1. rhombohedral HgBeMg₂S₄ (R3m): r2SCAN meta-GGA CBM effective mass 0.32 m₀